PBEsol on HSE06 geometries gives Sc_Hf–H_i in HfO4Zr (Pc, monoclinic) (polar orthorhombic phase, Hf and Zr in alternate (001) planes, charge -1, spin 1/2, about C1 symmetry, nucleus: Zr with 7 O at 2.06 to 2.30 Å, with the most spin) (remark: hardly checked against measurements for such a metal; this charge is never the stable one; the orbital term is left out, and may be large; the isotropic part lacks core polarization) an axial ⁹¹Zr hyperfine coupling b (A∥ = a + 2b) of -14.3 MHz.
r2SCAN on HSE06 geometries predicts that C_O–Mg_Zr in monoclinic O2Zr (P2_1/c, monoclinic) (charge 0, spin 1, on the O site with 3 Zr at a mean 2.09 Å, about C1 symmetry, nucleus: Zr with 6 O at 2.04 to 2.32 Å and 1 C at 2.52 Å, 2.52 Å from the atom with the most spin) (remark: the isotropic part lacks core polarization; in a test radical the isotropic part was over 25% off the all-electron value) has an axial ⁹¹Zr hyperfine coupling b (A∥ = a + 2b) of -4.82 MHz.
r2SCAN on HSE06 geometries gives F_O–Y_Zr in O4SiZr (I4_1/amd, tetragonal) (charge +1, spin 1/2, about C1 symmetry, nucleus: Zr with 8 O at 2.07 to 2.31 Å, 2.2 Å from the atom with the most spin) (remark: the isotropic part lacks core polarization; in a test radical the isotropic part was over 25% off the all-electron value) an axial ⁹¹Zr hyperfine coupling b (A∥ = a + 2b) of 0.51 MHz.
r2SCAN on HSE06 geometries gives Zr_Si–Zr_Si in alpha-quartz O2Si (charge +1, spin 1/2, about C1 symmetry, nucleus: Zr with 6 O at 1.90 to 2.83 Å, part of the defect, 2.17 Å from the atom with the most spin) (remark: the isotropic part lacks core polarization; in a test radical the isotropic part was over 25% off the all-electron value) an axial ⁹¹Zr hyperfine coupling b (A∥ = a + 2b) of -0.23 MHz.
DD-PBE0 on HSE06 geometries predicts that Zr_Hf–Zr_Hf in ferroelectric orthorhombic HfO2 (charge -1, spin 1/2, about C1 symmetry, nucleus: Zr with 7 O at 2.08 to 2.27 Å, part of the defect and with the most spin) (remark: hardly checked against measurements for such a metal; the electron may be partly the host's own; the orbital term is left out, and may be large; the isotropic part lacks core polarization) has an axial ⁹¹Zr hyperfine coupling b (A∥ = a + 2b) of -12.5 MHz.
PBEsol on HSE06 geometries predicts that Be_Ga–Zr_Ga in monoclinic Ga2O3 (charge +1, spin 1/2, on the Ga site with 4 O at a mean 1.84 Å and the Ga site with 6 O at a mean 2.00 Å, about C1 symmetry, nucleus: Zr with 6 O at 2.02 to 2.16 Å, part of the defect, 4.69 Å from the atom with the most spin) (remark: the isotropic part lacks core polarization) has an axial ⁹¹Zr hyperfine coupling b (A∥ = a + 2b) of -0.06 MHz.